DFT results

Formula; Symmetry; Case; Functional; Calculated bandgap [eV]; lab value
ordered Si0.5Ge0.5; Imm2; -2.4% equibiaxial strain in (001), other strain components zero; HSE06; 0.50; Si0.5Ge0.5 (alloy, amorphous): optical gap = 1.45 eV (film, hydrogenated a-Si,Ge:H, about 50 at.% Ge, glow discharge, Tauc plot)
PbCsO6I; P312; -; PBE0+SOC; 3.93; -
SnY2CaO6; R3; -; LDA; 3.40; -
Na; Im-3m; biaxial ε_∥ = -0.75%, (111) plane; HSE06; 0.00; unstrained Na (bcc, Im-3m): band gap = 0 eV (a metal, no gap)
In4Cd4Sr3Ba; Pm; -; HSE06; 0.00; -
Be2GeSiP4; I-4; -; M06; 2.31; -
PbCo2La2Si; P4mm; cell parameters taken from La2Co2GeSi; r2SCAN+rVV10; 0.00; -
LiNaRbSb; R3m; -; r2SCAN+rVV10; 0.41; -
Cu2SnS3; Imm2; +2% biaxial strain in the (001) plane, other dimensions held; r2SCAN-L; 0.00; -
CaSrNBr; P63mc; cell parameters taken from SrCaNI; HSE06; 2.79; -
MoSi5Sn6; P3m1; -; r2SCAN; 0.00; -
BiSbAs2; R3m; +1% uniaxial strain along [1-100], other dimensions held; HSEsol; 0.00; -